DFT results

When an Al atom (in C4H10AlO; bonded to O and C, and to 2 N of the surface) of the adsorbed product of the step N-H* + AlMe2(OiPr) → N-AlMe(OiPr)* + CH4 on NH2-functionalized α-cristobalite SiO2(101) (4.9 groups/nm²) (coverage 0.61 per nm²) is calculated with r2SCAN on r2SCAN+rVV10 geometries (remark: one of several forms of this termination; the surface is metastable, as it has a lower form; the product may have lower forms), the Bader charge of Al (ground state) is 2.40 e, the Bader charge of Al (with the core hole, counting its charge) is 2.68 e and the adsorbate's gain of Bader electrons with the core hole (which overstates the charge transfer) is 0.32.
When the point defect Ca_Y in C-type yttrium(III) oxide (on the Y site with 6 O neighbours at a mean 2.28 Å, net spin 2 μB at charge +1 and 1 μB at charge 0) is calculated with HISS (remark: the same atoms are lower as another defect; the host also self-traps holes; such values missed their lab check), the vertical photoionization energy (hole release from charge +1) is 2.36 eV.
We ran ωB97M-V//r2SCAN+rVV10 on the reaction Ge-H* + SiH(NMe2)3 → Ge-NMe2* + SiH2(NMe2)2 (ligand's swap with surface hydrogen) on Ge(100)-(2×1), with one H on each dimer atom (1.28 nm² cell) (remark: not checked against measurements) and found that its adsorption energy before reaction (negative if bound) is -0.68 eV, its reaction energy (from the separated reactants to the separated products) is 0.65 eV, its reaction energy (from the separated reactants to the separated products, at the best site found) is 0.55 eV, its reaction energy (from the separated reactants to the adsorbed products, before desorption) is 0.05 eV and its desorption energy of the gaseous product is 0.60 eV.
When the recoil ejection of Hf from the surface of initially bare monoclinic HfO2(-111), then modified (O replaced by S: 6.9 per nm²) (kick along the outward normal to the Hf atom, which has 5 Hf-S bonds to the surface and lies 1.21 Å below the highest atom, 1.31 nm² cell at 0 K, one trajectory after a recoil of 16.09 eV, the departing fragment being the kicked atoms with any ligands that hung on them, less any that have broken away) is calculated with r2SCAN molecular dynamics, the force pulling the departing fragment back (at 13.99 fs) is 4.16 eV/Å, the force pulling the departing fragment back (at 25.63 fs) is 2.89 eV/Å, the force pulling the departing fragment back (at 40.42 fs) is 2.56 eV/Å, the force pulling the departing fragment back (at 53.45 fs) is 3.21 eV/Å, the force pulling the departing fragment back (at 70.38 fs) is 4.38 eV/Å and the force pulling the departing fragment back (at 88.38 fs) is 3.36 eV/Å.
When the point defect Au_Ga in zinc-blende gallium monoarsenide in F-43m, No. 216 (net spin 1 μB at charge -1 and 0 μB at charge -2) is calculated with r²SCAN, the mass-weighted displacement ΔQ between the charge states (-1/-2) is 2.20 amu^½ Å and the largest displacement of an atom between the charge states (-1/-2) is 0.07 Å.
We ran r2SCAN+rVV10//rev-vdW-DF2 on CH3CH2OH* → CH2CH2OH* + H* on EtCp-precovered Mo(110) (2.3 EtCp/nm²) (1.75 nm² cell) (remark: not checked against measurements) and found that its reaction energy (each species adsorbed separately) is -0.45 eV.
When an ordered monolayer of the carboxylic acid C13H26O2 (R-COOH → RCOO* + ½ H2, R = dodecyl) on pristine Ti(0001) (5.39 molecules per nm², 2 per cell) is calculated with rev-vdW-DF2 (remark: this kind of calculation missed its lab check; r2SCAN+rVV10's magnetism here may be an artefact; such tilts were far too large; a carboxylate has bent over, and binds through its carbon too; without spin, though the layer may be magnetic), the mean tilt of the tails from the surface normal is 28 degrees.
When the reaction HBr(g) → HBr(surface, split or whole) on pristine (2×2) adatom–rest-atom Si(111) slab after HBr adsorption at 5.9 per nm² (1.53 nm² cell) is calculated with r2SCAN+rVV10 (remark: this method missed its lab check on metals; a rebuilt layer, which a real surface needn't reach), the mean reaction energy (from zero up to this coverage) is -2.32 eV and the mean reaction energy (from 3.9 per nm² up to this coverage) is -1.33 eV.
When Al_Ge-Si_Ge in rutile germanium oxide (charge 0, spin 1/2, about Cs symmetry, nucleus: Ge with 6 O at 1.83 to 2.02 Å, 2.02 Å from the atom with the most spin) is calculated with DD-PBE0 on HSE06 geometries, the quadrupole coupling eQVzz/h of ⁷³Ge is 26.2 MHz and the net spin on the atom (in its Voronoi cell) is -0.007 electrons.
We ran PBEsol on Re_6/h-BN monolayer (unreacted with the surface) (remark: the same calculation in r2SCAN+rVV10 missed its lab check; the flat form isn't level) and found that its energy of the heaped or upright form less the flat-lying form is -4.21 eV.
When one N2 molecule in glassy Hf2Si2O5N2 (at one cell's lowest site, centred 2.42 Å from the nearest atom of the undisturbed glass, closest contact N to O 2.57 Å, at rest) is calculated with r2SCAN+rVV10 (remark: a learned potential made the glass), the Bader charge of the molecule is -0.04 e, the bond length in the molecule is 1.112 Å, the largest displacement of an atom of the glass is 0.28 Å and the strain energy of the glass is 0.17 eV.
We ran HSE06 on an O vacancy near the interface of orthorhombic Hf0.5Zr0.5O2(100) on amorphous Al2O3 (2.3 Å into the amorphous Al2O3 from interface 1, at a site bonded to 3 Al) (remark: one site in one model) and found that its net spin moment (charge state 0) is 0.00 μB and its shortest distance across the vacancy, Al-Al (charge state 0) is 2.81 Å.